Calculated properties

Y3Sc2InN6(010) slab (space group Cmmm), 7.1 Å thick film by PBEsol -> γ_surf 1.16 J/m²
ordered Hf0.5Ti0.5Si2(110) slab (space group Pmma), 7.6 Å thick film by HSE06 (remark: doubtful: it includes the strain energy of another functional's geometry) -> γ_surf 1.73 J/m²
Cu2In(001) slab (space group Cmcm), 10.7 Å thick film by r2SCAN -> γ_surf 1.00 J/m²
Sc2HfZn6(10-10) slab (space group P6/mmm), 6.4 Å thick film by r2SCAN -> γ_surf 1.66 J/m²
RuNi2Cu(110) slab (space group P4/mmm), 3.6 Å thick film by BEEF-vdW (remark: doubtful: it includes the strain energy of another functional's geometry) -> γ_surf 2.16 J/m²
Ta2Mo(110) slab (space group I4/mmm), 11.3 Å thick film by LDA (remark: doubtful: it includes the strain energy of another functional's geometry) -> γ_surf 3.08 J/m²
CsCl2 (space group C2/m), (010) surface, 9.4 Å film by PBEsol -> γ_surf 0.22 J/m²
Pb2HgO2Cl2(110) slab (space group C2/m), 11.0 Å thick film by HSE06 -> γ_surf 0.27 J/m²
GaAlAsSb(010) slab (space group Cm), 5.3 Å thick film by r2SCAN -> γ_surf 0.19 J/m²
Zr2N2S(11-20) slab (space group P-3m1), 3.6 Å thick film by HSE03 (remark: doubtful: it includes the strain energy of another functional's geometry) -> γ_surf 1.52 J/m²
Co4Ni(001) slab (space group Immm), 6.1 Å thick film by PBEsol -> γ_surf 2.92 J/m²
La3CoAl3Si2 (space group P-62m), (10-10) surface, 6.1 Å film by r2SCAN+rVV10 -> γ_surf 1.27 J/m²
D022 MoNi3(100) slab (space group I4/mmm), 3.5 Å thick film by r2SCAN -> γ_surf 2.81 J/m²
KAuTe2(100) slab (space group P4/mbm), 4.0 Å thick film by SCAN+rVV10 (remark: doubtful: it includes the strain energy of another functional's geometry) -> γ_surf 0.24 J/m²
TaRuAu (space group I4mm), (110) surface, 7.0 Å film by HSEsol (remark: doubtful: it includes the strain energy of another functional's geometry) -> γ_surf 2.37 J/m²
Co8Al(001) slab (space group I4/mmm), 5.2 Å thick film by r2SCAN -> γ_surf 2.37 J/m²